{"formula": "Rh", "sg": "Fm-3m", "case": "brittle cleavage along a (111) sheet of Sc solutes occupying Rh lattice sites, Γ_Sc = 4.0 nm⁻² (1 per 4 primitive 2D cells), cell charge q = 0, cleaved between atomic planes spaced by 2.19 Å", "xc": "r²SCAN+rVV10 on r²SCAN geometries", "remark": "not checked against measurements; r2SCAN probably overstates the clean faces' magnetism", "relaxed work of separation W_sep (both surfaces combined) [J m-2]": 5.11}